Computed values

## diamond (C), C_i-C_i, +1 charge state, C_2h symmetry
RPBE at r2SCAN's lattice results
remark: the defect has a further local mode, which wasn't calculated
mean distance from C to 3 C neighbours (for the other of the defect's two C): 1.339 Å
mean distance from C to 3 C neighbours (for one of the defect's two C): 1.339 Å